| Formula | System | Theory | Remark | Result |
|---|---|---|---|---|
| formation of the BCl2⁺/GeH3⁻ ion pair in electron collisions with free B(GeH3)Cl2 molecules | - | CCSD(T)//ωB97X-D3(BJ) | not checked against measurements | E_th (thermochemical, 0 K) 9.22 eV |
| β-gallium(III) oxide | Ag_Ga, Ga site, CN = 6 (O), d_avg = 2.00 Å, M = 0 μB (q = +2), 1 μB (q = +1) | HSE06 hybrid DFT | the host also self-traps holes; such energies were too low in their lab check | vertical optical transition energy for hole ionization at q = +2 1.33 eV |